Simulation summary

Calculations on Pd3PtO2Cl4 (C2/m, no. 12) with GGA-PBEsol yield a ΔH_f of -0.45 eV/atom.
With HSE, we obtain for CaCo2B2N(100) (I4/mmm, no. 139) (thickness t = 6.9 Å) (remark: doubtful: it includes the strain energy of another functional's geometry) a surface energy per unit area of 1.43 J m-2.
With r2SCAN+D3(BJ), we obtain for niobium on the ruthenium site (Nb_Ru) (site 1 of 2) in 9R-BaRuO3 (R-3m, no. 166) (1/6 substitution) a N(E) within ~0.4 eV of E_F of 0.509 states/eV per atom.
Calculations on a (001)-oriented slab of TaRh2 (roughly 12 Å in thickness, outermost Rh sites occupied by Co) with r²SCAN yield a work function φ of 3.91 eV.
With HSE, we obtain for a neutral aluminum antisite on the tin site (Al_Sn) in YAlSn2 (P4/mmm, no. 123) (supercell size: 32 atoms) a N(E) within ~0.4 eV of E_F of 0.415 states/eV per atom.
With BEEF-vdW, we obtain for Hf3TaS2Se6 (P2/m) (remark: doubtful: it includes the strain energy of another functional's geometry) a ΔH_f of -1.23 eV/atom.
Calculations on a neutral platinum monovacancy (V_Pt) in TiTa5Pt2 (P-4m2, no. 115) (pure-element reservoirs, 32-atom supercell) with MACE-MPA-0 (machine-learned potential) yield an energy of formation of 4.87 eV.
With N12-SX, we obtain for ordered In0.25Al0.75As(11-20) (P3m1, no. 156) (thickness t = 10.2 Å) a theoretical band gap of 1.99 eV.
With PET-OMat-S+D3(BJ) (machine-learned potential), we obtain for BaSrPBr (R3m, no. 160) an elastic stiffness constant C44 of 18.74 GPa, a Hill-averaged Poisson ratio of 0.257, a longitudinal sound velocity v_l (polycrystalline) of 3.582 km/s, a shear sound speed (polycrystalline) of 2.049 km/s and a θ_D from the mean sound velocity of 209.7 K.
With r²SCAN, we obtain for chromium on the tungsten site (Cr_W) in TaWMo3N5 (P3m1, no. 156) (1/4 substitution) (remark: doubtful) a substitution energy of -1.10 eV.
Calculations on the (11-20) surface of Mn3Fe3Co (R3m) (6.1 Å film) with r²SCAN (remark: not the ground state; doubtful) yield a work function φ of 3.74 eV.
Calculations on ordered ScTe0.5Se0.5(11-20) (P-6m2, no. 187) (thickness t = 7.7 Å) with HSE yield a theoretical band gap of 0.00 eV.
Calculations on a neutral zinc antisite on the zirconium site (Zn_Zr) (site 2 of 2) in ScZr4Zn5 (P4/mmm, no. 123) (supercell size: 40 atoms) with v2-sregTM yield a N(E) within ~0.4 eV of E_F of 0.703 states/eV per atom.
Calculations on TeSeO4 (Ima2, no. 46) with DD-r2SCANH yield a theoretical band gap of 5.00 eV.
Calculations on NbS (P-6m2) with AM05 yield a N(E) within ~0.4 eV of E_F of 0.576 states/eV per atom.
Calculations on a neutral Ta vacancy (next to 8 Ta) in Ta3W (P4/mmm) (32-atom cell) with MS1 yield a N(E) within ~0.4 eV of E_F of 1.013 states/eV per atom.
With r²SCAN, we obtain for CuAgIn4As2Te4 (C222, no. 21) (remark: doubtful: the gap is so narrow that the bands may be crossed or inverted) a theoretical band gap of 0.04 eV.
With HSE, we obtain for gadolinium on the vanadium site (Gd_V) in zircon-type LuVO4 (I41/amd, no. 141) (1/6 substitution) a theoretical gap between the highest occupied and lowest unoccupied levels of 1.566 eV, a net spin magnetic moment per cell of 5 Bohr magnetons and a maximum local spin moment of 6.615 Bohr magnetons.
Calculations on a neutral iron antisite on the rhodium site (Fe_Rh) in VFeIrRh (I-4m2, no. 119) (pure-element reservoirs, 32-atom supercell) with r²SCAN (remark: doubtful) yield an energy of formation of 0.90 eV.
With r²SCAN, we obtain for a neutral gallium antisite on the boron site (Ga_B) in a sheet of GaBNP (supercell size: 32 atoms) an EA of 3.89 eV.
Calculations on tungsten on the tantalum site (W_Ta) in HfTa2Nb2C5 (R-3m, no. 166) (1/8 substitution) with r²SCAN yield a substitution energy of 1.86 eV.
With MACE-MPA-0 (machine-learned potential), we obtain for Cu2NiPd4 (C2/m, no. 12) a bulk modulus K of 152 GPa.
With HSE12s, we obtain for a (100)-oriented slab of Ni2AuZn (film thickness ~8 Å, plane indexed on the ordered lattice, Pt replacing the outermost Au atoms) a net magnetic moment μ of 0.49 μB per atom.
Calculations on RaN2(010) (C2/c, no. 15) (thickness t = 8.9 Å) with GGA-PBEsol yield a work function φ of 1.66 eV.
With DFT-LDA, we obtain for a 2D sheet of InSb3S6 (P21/m, no. 11) (1-layer-thick film) an ionization energy of 5.71 eV.
With PET-OMat-S+D3(BJ) (machine-learned potential), we obtain for ordered Mg0.5Hg0.5S (R-3m, no. 166) a ΔH_f of -0.82 eV/atom.
With r²SCAN, we obtain for a (100)-oriented slab of Pt4In (approximately 9 Å thick, {310} in cubic notation, with iridium replacing the outermost platinum) a N(E) within ~0.2 eV of E_F of 1.139 states/eV per atom.
With HSE, we obtain for the neutral hydrogen interstitial (H_i) in NbWMo14 (P4/mmm, no. 123) (pure-element reservoirs, 32-atom supercell) (remark: doubtful: it includes the strain energy of another functional's geometry) an energy of formation of 0.38 eV.
With HSE, we obtain for a neutral copper monovacancy (V_Cu) (site 1 of 3) in ScCu9In2 (C2/m, no. 12) (pure-element reservoirs, 36-atom supercell) (remark: doubtful: it includes the strain energy of another functional's geometry) an energy of formation of 0.28 eV.
Calculations on a neutral Ni vacancy (site 3 of 3) in FeNi7 (P4/mmm) (32-atom cell, Fe-rich) with r²SCAN yield an energy of formation of 1.32 eV.
With r²SCAN, we obtain for nitrogen on the oxygen site (N_O) (site 3 of 4) in mullite-type Bi2Fe4O9 (1/18 substitution) (remark: not the ground state) a net spin magnetic moment per cell of 37 Bohr magnetons and a maximum local spin moment of 4.072 Bohr magnetons.
With r²SCAN, we obtain for a neutral Al-on-Cr antisite in Mn2Cr3AlSe8 (R-3m) (28-atom cell, from the pure elements) an energy of formation of -0.28 eV.